Calculated properties

When the reaction cyclo[C(CH3)(O)CHCHCHCHCH]* → CH3C(O)CHCHCHCHCH* on Mo(110) is calculated with optB88-vdW//rev-vdW-DF2 (remark: not checked against measurements), the reaction energy (each species adsorbed separately) is -0.40 eV. We ran rev-vdW-DF2 on an ordered monolayer of the silanetriol C11H26O4Si (O-H* + R-Si(OH)3 → O-Si(OH)2R* + H2O, R = 11-hydroxyundecyl) on α-quartz SiO₂(0001) slab with a geminal hydroxyl coverage of 9.7 OH/nm² (4.87 molecules/nm², 1 per cell) (remark: this kind of calculation missed its lab check; the silanes aren't cross-linked; includes a rearrangement of the surface) and found that its monolayer thickness (from the uncoated surface's top atom to the molecules', not counting H) is 14.5 Å. When an O atom (in C5H3F6O2; bonded to H and C; donating an H bond to O) of reacted hexafluoroacetylacetone (enol) (turned into C5H3F6O2 (with H from the slab, on Si)) on hydrogen-terminated silicon (111) with one hydrogen atom on each outermost silicon atom (adsorbed at an areal density of 0.87/nm²) is calculated with r2SCAN ΔSCF on r2SCAN+rVV10 geometries (remark: its lab check passed, but had no case like this; other products may be lower), the core-level O 1s binding energy (from the vacuum level of the adsorbate-free surface, calibrated to one measured line) is 538.21 eV. When anatase TiO2 with 1 Y for Ti and 1 interstitial Li in 8 formula units (lowest arrangement found, stress-free, space group P1) is calculated with GGA-PBEsol (remark: not checked against measurements; functionals give different space groups), the theoretical band gap is 1.80 eV. When the gas-phase reaction [BH2(OEt)]2 → 2 BH2(OEt) is calculated with ωB97M(2)//PBE0-D3(BJ) (remark: not checked against measurements), the dissociation enthalpy at 298 K is 48.5 kJ/mol. We ran CCSD(T)//ωB97X-D3(BJ) on electron-impact ion-pair formation from gas-phase SOBr giving SBr⁺ and O⁻ (remark: not checked against measurements) and found that its thermochemical threshold energy at 0 K is 12.55 eV. We ran r2SCAN+rVV10 on AlN:La (16.7 cat%), layered hexagonal structure with the layers fixed flat (epitaxially strained to the (0001) plane of the wurtzite phase at +3% biaxial strain, single Al₄₀La₈N₄₈ SQS) and found that its effective coordination number of Al is 3.7, its mean bond length of Al is 1.893 Å, its effective coordination number of La is 4.4, its mean bond length of La is 2.346 Å, its effective coordination number of N is 3.2 and its mean bond length of N is 1.892 Å. When the gas-phase reaction TiI4 + NH3 → TiI3(NH2) + HI is calculated with PBE0-D3(BJ) (remark: not checked against measurements; the saddle lies below the separated products; the barrier from the reactants' complex may be much higher), the activation enthalpy at 298 K (one step, from separated reactants) is 53.9 kJ/mol and the activation entropy at 298 K and 1 bar (one step, from separated reactants) is -124 J/(mol K). When the gas-phase dissociative ionization e⁻ + Al(OiPr) → Al + OiPr⁺ (rearranged) + 2 e⁻ is calculated with ωB97M-V//ωB97X-D3(BJ) (remark: not checked against measurements), the thermochemical threshold energy at 0 K is 10.71 eV. We ran r²SCAN on Ti at the coincidence interface of Rh(111) with Al-terminated α-Al2O3(0001) (substituting on the most compressed Rh site, one solute atom per 0.75 nm², matched at 3:1 surface cells, rotated by 30°, Al2O3 strained by -2.2% and -2.2%) (remark: not checked against measurements; an idealized interface, with no sites tried inside the Al2O3; the cell's two interfaces act on each other across the thin layer; the host has moments that may be an artifact) and found that its segregation energy from a substitutional site in bulk Rh (negative if bound) is -0.03 eV. We ran r2SCAN+rVV10//rev-vdW-DF2 on solid Cu(C7H11N2)(C5H12Si) (C7H11N2 has SMILES CC([NH-])=CC1=NCCC1, C5H12Si has SMILES C=C[Si](C)(C)C) (crystal of discrete molecules packed in P21/c, 4 f.u. in the primitive cell) (remark: the same calculation in rev-vdW-DF2 missed its lab check on differences between like compounds; melting and decomposition are ignored) and found that its log10 of the vapor pressure in Pa (25 °C) is -2.0, its log10 of the vapor pressure in Pa (50 °C) is -0.5, its log10 of the vapor pressure in Pa (100 °C) is 1.9, its log10 of the vapor pressure in Pa (150 °C) is 3.7 and its sublimation temperature at a vapor pressure of 1 Torr is 378 K. We ran DD-RSH-CAM on substitutional niobium on the titanium site (Nb_Ti) in tetragonal PbTiO₃ (space group P4mm) (remark: less sure for a partly filled d or f shell; this method missed its lab check) and found that its transition level above valence band (+1/0) is 3.08 eV and its transition level below conduction band (+1/0) is 0.80 eV. When an O vacancy near the interface of amorphous ZrO2 on amorphous SiO2 (0.3 Å into the amorphous ZrO2 from interface 1, at a site bonded to 1 Si + 1 Zr) is calculated with r²SCAN (remark: one site in one model; a lower structure may be missing; the same calculation in HSE06 missed its lab check), the effective correlation energy U (charge +1) is -1.49 eV. When interstitial H (charge -1; 4.6 Å into the GaN from the interface at the N face (000-1) of GaN; nearest its centre are H at 0.0 Å, Ga at 1.8 Å and Ga at 1.8 Å) in a stack of SiO₂ on the polar planes of GaN is calculated with PBEsol on HSE06 geometries (remark: atoms' shifts narrowly missed their lab check; one small model of the interface), the initial-state N 1s binding-energy shift caused by the defect (one atom 2.4 Å from the defect's centre, the highest in value of 3 sorts there) is -0.46 eV, the initial-state Ga 2p binding-energy shift caused by the defect (one atom 2.6 Å from the defect's centre) is -0.34 eV, the initial-state Ga 2p binding-energy shift caused by the defect (mean over 2 atoms 2.7 Å from the defect's centre) is -0.34 eV, the initial-state Ga 2p binding-energy shift caused by the defect (one atom 3.7 Å from the defect's centre) is -0.40 eV and the initial-state Ga 2p binding-energy shift caused by the defect (mean over 3 atoms 3.8 Å from the defect's centre) is -0.42 eV. When the gas-phase dissociative electron attachment e⁻ + MoO2Cl(OiPr) → MoOCl(OiPr)⁻ + O is calculated with ωB97M-V//ωB97X-D3(BJ) (remark: not checked against measurements), the thermochemical threshold energy at 0 K is 4.46 eV. We ran rev-vdW-DF2 on an ordered monolayer of the thiol C12H26S (R-SH → RS* + ½ H2, R = dodecyl) on bare Ta(110) (5.21 molecules per nm², 2 per cell) and found that its number of gauche bonds in the tails is 0 per cell, its mean number of bonds to the surface is 3.5 per molecule and its mean bond length from the molecule's S to the surface's Ta is 2.59 Å.